We ran rev-vdW-DF2 on solid Ni(C6H9O2)2 (C6H9O2 has SMILES CC(=O)C(C)=C(C)[O-]) (P-1 phase, molecular solid, 1 formula unit in each primitive cell) (remark: this method missed its lab check on differences between like compounds; a free molecule has an imaginary mode) and found that its ΔE_ZPE (gas minus crystal) is -5.3 kJ mol⁻¹.
When the sublimation 1/2 Ta2(OiPr)8(OMe)2(s) → TaC13H31O5(g) (P-1 phase, molecular solid, 1 formula unit in each primitive cell) is calculated with rev-vdW-DF2 (remark: this method missed its lab check on differences between like compounds), the ΔE_ZPE (gas minus crystal) is -5.0 kJ mol⁻¹.